- monoclinic GaInAl2Te2SeS (Cm): HSE06+D3(BJ) (remark: doubtful) electron effective mass 0.39 m_e
- orthorhombic Rh4Ti2SiGe (Cmmm): r2SCAN+SOC calculated band-gap energy 0.00 eV